AgS2IO8 (C2/m) | r2SCAN+rVV10 | n(O 2p) per atom summed over filled states: 4.8 | VBM-referenced center of mass of the occupied O 2p partial DOS: -4.32 eV